First-principles data

hydroxylated wurtzite ZnO(0001), with 5.6 bridging OH per nm², surface Zn atom (bonded to 4 O; 1.2 Å below the adsorbate-free surface's top heavy atom; one of 2 alike) beside the adsorbed product of the step O-H* + In(acac)3 → O-In(acac)2* + Hacac, coverage 0.92 per nm² | r2SCAN ΔSCF on r2SCAN+rVV10 geometries (remark: its lab check passed, but had no case like this; the slab has an unscreened polarization field; the slab's own field lowers the top's lines by roughly 0.2 eV against the substrate's; its calibration, in a metal, may not carry over; the product may have lower forms) | EB(Zn 2p3/2) (adsorbate-free surface E_vac = 0, calibrated to one experimental line): 1024.37 eV
beryllium selenide (BeSe) [F-43m], brittle cleavage parallel to the (111) crystallographic plane, cut between atomic planes 2.24 Å apart, with Be outermost on one side and Se on the other | PBEsol on rescaled r2SCAN geometries (remark: not checked against measurements; may depend on the slab's thickness) | ideal work of separation to form two surfaces relaxed with (1×1) periodicity: 3.37 J/m² | unrelaxed work of separation (both surfaces combined): 3.63 J/m²
amorphous In-Ga-Zn-O (In:Ga:Zn = 1:3:6), O atom (bonded to 1 Ga and 3 Zn; 3.89 Å from the defect) at interstitial H (charge -1; as a hydroxyl; nearest metals Zn at 2.4 Å, In at 2.6 Å, Ga at 2.6 Å, Ga at 2.6 Å and Zn at 2.7 Å) | r2SCAN (remark: not checked against measurements; a learned potential made the glass; metals trap two of the electrons, and in HSE06 such forms are almost never as stable as charge +1; without the cell's charged background, about 0.2 eV higher per unit of positive charge; with the core hole its sign may differ) | O 1s binding energy shift without final-state effects, relative to the O average in the defect-free film: 0.04 eV | initial-state ΔBE(O 1s) vs. the same atom without the defect: -0.06 eV
zircon (ZrSiO4), nitrogen-for-oxygen substitution (NO), charge +3, spin 1, about C1 symmetry, nucleus: Zr with 8 O at 2.02 to 2.71 Å, 3.68 Å from the atom with the most spin | r2SCAN on HSE06 geometries (remark: this charge is never the stable one; a lower, rearranged state exists) | ⁹¹Zr quadrupole coupling constant CQ: -50.6 MHz | Voronoi spin population of the atom: 0.007 electrons
HfZrO4 [Pc], Ta on Hf's site next to Y on Zr's site, polar orthorhombic phase, Hf and Zr in alternate (001) planes, charge +1, spin 1/2, about C1 symmetry, nucleus: Ta with 7 O at 1.92 to 2.26 Å, part of the defect, 4.84 Å from the atom with the most spin | PBEsol on HSE06 geometries (remark: a lower, rearranged state exists) | Voronoi spin population of the atom: 0.000 electrons
amorphous Ti38B25N37 with one Ti atom replaced by Pt, mean over sites | PBEsol on r2SCAN geometries (remark: not checked against measurements; a learned potential made the glass; some hops differ from the host atom's; sites were chosen for an easy hop of the host's atom) | energy gained on bringing a Ti vacancy from far away to a neighbouring site: -0.19 eV | ΔQ relative to Ti self-diffusion (ΔEm − Eb, vacancy mechanism, Eb > 0 for attraction): 0.16 eV
Ru(MeCp)2 adsorbed on Ru(0001) precovered with 7.5 NH per nm², 1.59 nm² cell | r2SCAN+rVV10//rev-vdW-DF2 (remark: the same calculation in rev-vdW-DF2 missed its lab check on clean surfaces; the layer has a lower arrangement that the search missed) | Ead (negative = bound): -1.19 eV
short-circuited TiN(111)/Hf0.5Zr0.5O2(001)/TiN(111) capacitor with a polar Pca2_1 film and N-terminated electrodes, 8 cation planes thick, ordered alloy, rock-salt TiN strained to fit the film, abrupt single-domain model, polarization counted from cubic fluorite, with 1/2 O added for each outermost cation at its top interface | TASK on r2SCAN+rVV10 geometries (remark: not checked against measurements; an electrode reconstructed; such voltages were far off in lab checks, mostly with the wrong sign) | built-in bias from the top-minus-bottom electron barrier difference at zero electric displacement: -0.36 V
CH3CH2O adsorbed on Mo(110) precovered with 3.6 PF3 per nm², 1.12 nm² cell | rev-vdW-DF2 | net charge of the adsorbed species by Bader analysis: -0.54 e | change in surface work function after adsorption: -0.27 eV | highest harmonic wavenumber of the adsorbate: 3042 1/cm
Si0.5Ge0.5(100) slab with one Si-bound OH and one Ge-bound H per dimer, alternating between the two sides of the row, N atom (in C8H25HfN4; bonded to 2 C and Hf; one of 3 alike) of reacted Hf(NMe2)4 (turned into C8H25HfN4 (with H from the slab, on O)), coverage 0.82 per nm² | r2SCAN+rVV10 (remark: one random arrangement of the alloy; other products may be lower) | minimum bond distance r_min(N–C): 1.44 Å | longest N–C bond length: 1.45 Å | bond length d(N-Hf): 2.04 Å | z − z(top heavy atom of the adsorbate-free surface): 2.8 Å
hydroxylated rutile SnO2(110) with 4.7 terminal OH and 4.7 bridging OH per nm², reaction O-H* + SiH3(NiPr2) → O-SiH3* + HNiPr2 (first ligand exchange), 1.29 nm² cell | HSE06-D3(BJ)//r2SCAN+rVV10 (remark: not checked against measurements; other bonds change too; sensitive to the slab's thickness) | reaction energy from separated reactants to separated products: -0.73 eV
clean (-111)-oriented monoclinic HfO2 surface, C atom (bonded to 3 H and N; C-N 1.45 Å; one of 7 alike) of intact adsorbed Hf(NMe2)4, coverage 0.76 per nm² | HSE06 ΔSCF on r2SCAN+rVV10 geometries (remark: not checked against measurements) | carbon 1s core-electron binding-energy shift relative to C bonded to 3 H and N in gaseous Hf(NMe2)4, averaged over 8 such atoms: -0.48 eV